Compound & Case & Theory & Remark & Result \\
\hline
Ag at the coincidence interface of Mo(110) with Al-terminated α-Al2O3(0001) & most stable site, one solute atom per 0.77 nm², matched at 11:4 surface cells, rotated by 7.1°, Al2O3 strained by 2.4% and -3.9% & r2SCAN meta-GGA & an idealized interface, with no sites tried inside the Al2O3 & shortest Ag–Al interatomic distance involving the solute 2.77 Å; shortest Ag–Mo interatomic distance involving the solute 2.80 Å; shortest Ag–O interatomic distance involving the solute 3.22 Å; net Bader charge of the Ag solute -0.78 e; Voronoi atomic volume of segregated Ag 18.5 Å^3 \\
Σ3 (112)[1-10] symmetric tilt CSL boundary in CsCl-type RuAl with Ru substituted by Ag & most stable site, solute coverage of 1 atom per 0.87 nm² & r2SCAN meta-GGA & the host has moments that may be an artifact & shortest Ag–Al interatomic distance involving the solute 2.65 Å; shortest Ag–Ru interatomic distance involving the solute 2.96 Å; net Bader charge of the Ag solute -0.98 e; Voronoi atomic volume of segregated Ag 14.9 Å^3 \\